First-principles data

1. amorphous indium-zinc oxide (1:5 In:Zn), 12 O atoms (those within 4 Å of the defect) at an O vacancy holding one H (charge +1; as H on metal; the missing O was bonded to 4 Zn; nearest metals Zn at 1.9 Å, Zn at 2.0 Å, Zn at 2.0 Å, Zn at 2.8 Å and Zn at 3.1 Å): r²SCAN (remark: not checked against measurements; a learned potential made the glass; without the cell's charged background, about 0.2 eV higher per unit of positive charge) average initial-state O 1s BE shift vs. the same atoms in the defect-free cell -0.03 eV
2. extra Bi atom on the surface of free-standing pentagonal monolayer PdSe2: dielectric-dependent range-separated hybrid r²SCAN charge state with the lowest formation energy at midgap EF 0.00 e, highest accessible stable charge state q 1 e, q_min (stable charge states) -1 e
3. amorphous indium-zinc oxide (1:3 In:Zn), H atom (neighbours Zn at 1.74 Å (which has 3 O), In at 1.86 Å (4 O); nearest O at 2.63 and 2.63 Å) at an O vacancy holding one H (charge +1; as H on metal; the missing O was bonded to 1 In and 3 Zn; nearest metals Zn at 1.9 Å, In at 2.1 Å, Zn at 2.3 Å, Zn at 2.8 Å and Zn at 3.2 Å): LAK on r²SCAN geometries (remark: such values missed their lab check, which had only other elements; a learned potential made the glass) ²H NMR quadrupolar coupling parameter C_Q 0.064 MHz, η (EFG) 0.27
4. one Ru adatom at the triangular-microfaceted B step of the Ir(111) surface: transition-state theory on PBEsol with r²SCAN+rVV10's prefactor (remark: the same calculation in r2SCAN+rVV10 missed its lab check on barriers; functionals disagree on its spin) jump rate per path parallel to the step at its foot, 25 °C 0.23 s⁻¹, jump rate per path parallel to the step at its foot, 100 °C 91 s⁻¹, jump rate per path parallel to the step at its foot, 250 °C 85000 s⁻¹, jump rate per path parallel to the step at its foot, 400 °C 3.7e+06 s⁻¹